crystal & symmetry & system & functional & remark & result \\
\hline
Co2B2O5 & P-1 & In substituting for Co (site 2 of 2), 1 in 8 & r2SCAN+rVV10 & - & net spin magnetic moment per cell 20 μB; highest spin magnetic moment among all atomic sites 2.636 μB \\
K$_2$NaNbO$_4$ & I-4 & (100) facet, 5.7 Å film & HSE12s & - & theoretical lowest direct bandgap 5.210 eV \\
In$_2$GaAl$_4$P$_7$ & Cm & $\mathrm{Zn_{Al}}$ (site 4 of 4), 1 in 8 & DFT (LDA) & - & theoretical largest gap near E$_F$ 1.330 eV; theoretical ε(lowest unoccupied) − ε(highest occupied) 0.000 eV \\
AlPSiS & - & $\mathrm{S_{P}}^{×}$ in a sheet, 48-atom cell & DFT-r2SCAN & doubtful: the cell's symmetry or starting geometry may have kept it from a lower structure & net spin magnetic moment per cell 0.500 μB; highest spin magnetic moment among all atomic sites 0.034 μB \\